DFT results

Crystal  Space group  System  Functional  Remark  Result  experiment
Sr3V2O8  R-3m  Na substituting for V, 1 in 4  r2SCAN+rVV10  doubtful: the cell's symmetry or starting geometry may have kept it from a lower structure  calculated widest gap near the Fermi level 0.793 eV; calculated gap between filled and empty levels 0.000 eV  undoped Sr3V2O8 (rhombohedral, R-3m): optical gap 3.85 eV (fundamental absorption boundary, optical absorption)
platinum niobium sulfide PtNb2S6  -  V_Nb⁰ in a sheet, 27-atom simulation cell, with respect to the elemental phases  WC  -  formation energy 6.62 eV  -
indium gallium aluminum nitride InGaAl2N4  I-42m  Sn_Al, 1 out of 8  AM05  doubtful: it includes the strain energy of another functional's geometry  substitution energy 4.06 eV  -
Pb4Sn2S3Se3  P1  Ga substituting for Pb (site 4 of 4), 1 in 8  HSE06  doubtful: it includes the strain energy of another functional's geometry  substitution energy 0.93 eV  -